Crystal & Space group & Method & V/N [Å3/atom] \\
\hline
Nb6C & P-1 & r2SCAN meta-GGA & 16.4 \\
orthorhombic MnCoYF$_{7}$ & P2$_{1}$2$_{1}$2$_{1}$, orthorhombic & r²SCAN+U & 12.5 \\